r2SCAN gives bismuth at the coincidence-site-lattice interface between copper (111) and tantalum-terminated rock-salt TaN(111) (one solute atom per 0.72 nm², matched at 13:9 surface cells, rotated by 13.9°, TaN strained by -2.3% and -2.3%) (remark: this method missed its lab check; an idealized interface, with no sites tried inside the TaN; the partner has distorted; the conductor would break within itself first) a Rice-Wang change in the work of separation per solute atom (negative if embrittling) (solute on the Cu fracture surface) of -2.41 eV and a change in the work of separation per area (solute on the Cu fracture surface) of -0.54 J/m².
r2SCAN predicts that Al at the coincidence interface of W(001) with TiN(001) (one solute atom per 0.80 nm², matched at 8:9 surface cells, rotated by 45°, TiN strained by -0.2% and -0.2%) (remark: this method missed its lab check; an idealized interface, with no sites tried inside the TiN) has a Rice-Wang change in the work of separation per solute atom (negative if embrittling) (solute on the TiN fracture surface) of 2.12 eV and a change in the work of separation per area (solute on the TiN fracture surface) of 0.42 J/m².
r2SCAN predicts that Au at the Σ17 (410)[001] symmetric tilt grain boundary in fcc Cu (one solute atom per 0.79 nm²) (remark: only its sign was checked against measurements) has a Rice-Wang change in the work of separation per solute atom (negative if embrittling) (solute at its most stable site on either fracture surface) of 0.06 eV and a change in the work of separation per area (solute at its most stable site on either fracture surface) of 0.01 J/m².
PBEsol gives La at the Σ9 (221)[1-10] symmetric tilt grain boundary in bcc Mo (one solute atom per 0.89 nm²) (remark: only its sign in r2SCAN was checked against measurements) a Rice-Wang change in the work of separation per solute atom (negative if embrittling) (solute left where the cleavage finds it) of -1.39 eV.
r2SCAN predicts that RhAl(110)/SiO2(0001) coincidence interface (α-quartz, O-terminated), Ni on Al site (one solute atom per 1.25 nm², matched at 10:6 surface cells, rotated by 0°, SiO2 strained by 0.9% and -1.1%) (remark: this method missed its lab check; an idealized interface, with no sites tried inside the SiO2; the partner has distorted; the conductor would break within itself first; the fracture surfaces are metastable; the bare oxygen-rich face may have a lower form) has a Rice-Wang change in the work of separation per solute atom (negative if embrittling) (solute on the RhAl fracture surface) of -1.16 eV and a change in the work of separation per area (solute on the RhAl fracture surface) of -0.15 J/m².
r2SCAN predicts that substitutional Mg_Ti at the coincidence-site interface of C54-structure TiSi2(001) with 3C-SiC(111) terminated by Si (one solute atom per 0.59 nm², matched at 3:7 surface cells, rotated by 10.7°, SiC strained by 1.6% and 1%, with a the shortest axis and c the longest) (remark: this method missed its lab check; an idealized interface, with no sites tried inside the SiC; includes a transfer of charge that parted faces wouldn't have) has a Rice-Wang change in the work of separation per solute atom (negative if embrittling) (solute on the SiC fracture surface) of -0.93 eV and a change in the work of separation per area (solute on the SiC fracture surface) of -0.25 J/m².
RPBE gives Si-site Ti at the Σ11 symmetric tilt grain boundary with (113) boundary plane and [1-10] tilt axis in fluorite NiSi2 (one solute atom per 0.72 nm²) (remark: not checked against measurements; the cut leaves faces that lie above the crystal's plain ones) a Rice-Wang change in the work of separation per solute atom (negative if embrittling) (solute at its most stable site on either fracture surface) of 0.89 eV.
PBEsol predicts that Zr segregant at the Ta-terminated Mo(110)/WC-type TaN(0001) coincidence interface (one solute atom per 1.05 nm², matched at 15:14 surface cells, rotated by 0.4°, TaN strained by 1.4% and -0.7%) (remark: the same calculation in r2SCAN missed its lab check; an idealized interface, with no sites tried inside the TaN) has a Rice-Wang change in the work of separation per solute atom (negative if embrittling) (solute on the Mo fracture surface) of -1.10 eV.
r2SCAN gives C at the Σ3 (110) twist grain boundary in bcc W (one solute atom per 0.85 nm²) (remark: only its sign was checked against measurements) a Rice-Wang change in the work of separation per solute atom (negative if embrittling) (solute left where the cleavage finds it) of -0.76 eV and a change in the work of separation per area (solute left where the cleavage finds it) of -0.14 J/m².
r2SCAN gives Co substituting for Ti at the (131) twin boundary in C54 TiSi2 (one solute atom per 0.73 nm², with a the shortest axis and c the longest) (remark: not checked against measurements) a Rice-Wang change in the work of separation per solute atom (negative if embrittling) (solute left where the cleavage finds it) of -0.37 eV, a change in the work of separation per area (solute left where the cleavage finds it) of -0.08 J/m² and a free-surface segregation energy from a substitutional site in bulk TiSi2 (negative if bound) (solute left where the cleavage finds it) of -1.13 eV.
RPBE gives substitutional P on the Cu site at the coincidence-site interface of Al-terminated θ-CuAl2(001) and N-terminated WC-structured TaN(0001) (one solute atom per 1.08 nm², matched at 3:15 surface cells, rotated by 15°, TaN strained by 0.1% and -3.7%) (remark: the same calculation in r2SCAN missed its lab check; an idealized interface, with no sites tried inside the TaN; the conductor would break within itself first; the fracture surfaces are metastable) a Rice-Wang change in the work of separation per solute atom (negative if embrittling) (solute on the CuAl2 fracture surface) of -0.96 eV.
RPBE gives an H interstitial at the Σ5 (310)/[001] symmetric tilt GB in CoSi2 (fluorite structure) (one solute atom per 0.89 nm²) (remark: not checked against measurements; the fracture surfaces are metastable; the host has moments that may be an artifact) a Rice-Wang change in the work of separation per solute atom (negative if embrittling) (solute at its most stable site on either fracture surface) of -0.87 eV.